amorphous SiO2 with 4.1 OH/nm², reaction O-H* + MoOF4 → O-MoOF3* + HF at a full inhibitor layer of (dimethylamino)trimethylsilane (bound by SiMe3(NMe2) + H* → SiC3H9* + C2H7N; 2.8 per nm²), less one molecule per cell,, 1.45 nm² cell, gas at 10 Pa / transition-state theory on HSE06-D3(BJ)//r²SCAN+rVV10 (remark: not checked against measurements; one patch of a glass that a learned potential made; the slab has a lower form; with estimated vibrations) / kB T² d ln k/dT for the reaction from the adsorbed state at 400 °C: 1.02 eV / log10 of the first-order rate constant for reaction of the adsorbed species, in s⁻¹, at 400 °C: 5.6 / log10(k_rev/s⁻¹) at 400 °C: 7.9 / EA (Arrhenius) for volatile product desorption at 400 °C: 0.52 eV / common logarithm of k_des in s⁻¹ for the volatile product at 400 °C: 11.3 / log10 of the fraction of impinging molecules that react at 400 °C: -5.8
amorphous Al2O3 with 7.2 OH/nm², reaction O-H* + MoOF4 → O-MoOF3* + HF at a full inhibitor layer of (dimethylamino)trimethylsilane (bound by SiMe3(NMe2) + H* → SiC3H9* + C2H7N; 2.7 per nm²), 1.11 nm² cell, gas at 10 Pa / transition-state theory on HSE06-D3(BJ)//r²SCAN+rVV10 (remark: not checked against measurements; one patch of a glass that a learned potential made; the slab has a lower form; with estimated vibrations) / kB T² d ln k/dT for the reaction from the adsorbed state at 400 °C: 1.10 eV / log10 of the first-order rate constant for reaction of the adsorbed species, in s⁻¹, at 400 °C: 5.0 / log10(k_rev/s⁻¹) at 400 °C: 8.2 / log10 of the fraction of impinging molecules that react at 400 °C: -7.1